Simulation summary

amorphous In-Ga-Zn-O (In:Ga:Zn = 3:1:2), Zn atom (bonded to 4 O; 2.05 Å from the defect) at an O vacancy (charge 0; the missing O was bonded to 2 In, 1 Ga and 1 Zn; nearest metals Ga at 1.5 Å, In at 1.9 Å, Zn at 2.0 Å, In at 2.6 Å and Ga at 3.0 Å) | r²SCAN (remark: not checked against measurements; a learned potential made the glass; with the core hole its sign may differ) | Zn 1s binding energy shift in the initial-state approximation, relative to the Zn mean in the pristine film: 0.70 eV | initial-state zinc 1s core-electron binding energy minus that of the same atom without the defect: 0.39 eV
Si, substitutional Mg, net spin 2 μB at charge 0 and 1 μB at charge -1 | r²SCAN (remark: the spin is unsure; such energies were too low in their lab check) | photon energy of vertical emission on electron capture at charge 0, if radiative: 0.39 eV | vertical photoionisation energy for electron release from charge state -1: 0.51 eV | vertical emission energy for recombination of a valence band hole with the defect in charge state -1: 0.26 eV | E_abs for hole photoemission to the valence band from q = 0 (vertical): 0.38 eV
gas-phase dissociative electron attachment e⁻ + Hf(EtCp) → Hf + EtCp⁻ | PBE0-D3(BJ)//ωB97X-D3(BJ) (remark: not checked against measurements; an atom's spin-orbit lowering may be too small) | reaction threshold energy from thermochemistry at 0 K: 2.61 eV
first transition state in the aqueous cleavage of the Si-Si bond of Si(OH)F-Si on an edge of a ten-atom cage cut from silicon and capped with H, as on a (100) face (a cluster model of silicon) by water, 3 further explicit waters, in pure water, direct path with no adduct; at this point: Si-O forms, Si-Si breaks and 2 H transfers | ωB97M-V/SMD//B3LYP-D4 | WBI of the Si–Si bond to the leaving group: 0.28 | IAO charge on the central Si atom: 1.48 e | leaving Si atom charge (IAO): -0.36 e | forming-bond Si–O Wiberg index: 0.64
the gas-phase ligand exchange SiHCl3 + Zn(C2H5)2 → SiCl3CH2CH3 + ZnH(C2H5) | r2SCAN-D4//ωB97X-D3(BJ) (remark: not checked against measurements) | enthalpy change from reactants to products at 298 K: -47.5 kJ/mol
amorphous In-Ga-Zn oxide (In:Ga:Zn = 2:1:1), O atom (bonded to 2 In and 2 Zn; 3.37 Å from the defect) at interstitial H (charge -1; as H on metal; nearest metals Ga at 1.8 Å, In at 2.1 Å, Zn at 2.6 Å, Zn at 2.7 Å and In at 3.0 Å) | LAK on r2SCAN geometries (remark: such values missed their lab check; a learned potential made the glass; usually not the lowest form at this charge) | ¹⁷O NMR quadrupolar coupling parameter C_Q: 2.04 MHz
NH₂/H-terminated AlN(10-10), with one NH₂ per surface Al and one H per surface N, reaction N-H* + Hf(NEtMe)4 → N-Hf(NEtMe)3* + HNEtMe (first ligand exchange), 0.93 nm² cell | HSE06-D3(BJ)//r2SCAN+rVV10 (remark: not checked against measurements) | energy of adsorption before reaction, with negative values for bound states: -1.31 eV | E(separated products) − E(separated reactants): -0.87 eV | reaction energy at the most stable site found, from separated reactants to separated products: -1.18 eV | reaction energy to the adsorbed product state, referenced to the separated reactants, before desorption: -0.93 eV | desorption energy of the gaseous product: 0.05 eV
Si₄O₅N₂/Si(001), N atom (bonded to 1 H at 1.03 Å and 3 Si at 1.80 to 1.83 Å; bonded to the added H; 1.9 Å into the amorphous Si4O5N2 from the interface) at interstitial H (charge +1; 1.7 Å into the amorphous Si4O5N2 from the interface) in a stack | r2SCAN ΔSCF on HSE06 geometries (remark: atoms' shifts narrowly missed their lab check; one small model of the interface) | core-level shift (CLS) of N 1s from its mean binding energy inside the pristine (defect-free) amorphous Si₄O₅N₂: 2.07 eV
clean (100)-oriented TiN surface, Ru atom (in C8H10O2Ru; bonded to 6 C, and to Ti of the surface) of the adsorbed product of the step Ru(dmbd)(CO)3 → Ru(dmbd)(CO)2* + CO* (dmbd = 2,3-dimethylbutadiene), coverage 0.86 per nm² | r2SCAN+rVV10 (remark: the product may have lower forms) | smallest bond length d(Ru–C): 1.80 angstrom | longest Ru–C bond length: 2.29 angstrom | r(Ru_ads–Ti_surf): 2.76 angstrom | height along the surface normal, measured from the adsorbate-free slab's topmost heavy atom: 2.9 angstrom
diamond (C), substitutional Cl, charge -2, spin 1/2, about Cs symmetry, nucleus: C with 4 C at 1.53 to 1.54 Å, 3.73 Å from the atom with the most spin, mean of 2 alike | DD-PBE0 on HSE06 geometries | A_iso(¹³C): 17.5 MHz | anisotropic ¹³C HFC A_aniso (A∥ = A_iso + 2A_aniso): 1.10 MHz | site spin magnetisation (Voronoi-cell integration): 0.010 electrons
gaseous In(allyl)2⁺, singlet, cation of: bis(allyl)indium | ωB97X-D3(BJ) | ZPE correction: 3.824 eV
a-Ga-Zn-O (cation ratio Ga:Zn = 2:1), Ga atom (neighbours O at 1.83, 1.88, 2.03 and 2.03 Å; H at 1.72 Å; nearest metal Ga at 2.84 Å; 1.72 Å from the defect) at an O vacancy holding one H (charge 0; as H on metal; the missing O was bonded to 3 Ga; nearest metals Ga at 1.7 Å, Ga at 1.9 Å, Ga at 2.2 Å, Zn at 3.1 Å and Ga at 3.1 Å) | LAK on r2SCAN geometries (remark: a learned potential made the glass; this form is never the stable one in HSE06) | integrated s spin density within the atom's PAW sphere: 0.023 electrons | p-orbital spin population in the atom's PAW sphere: 0.037 electrons | d contribution to the atomic spin moment inside the PAW sphere: 0.008 electrons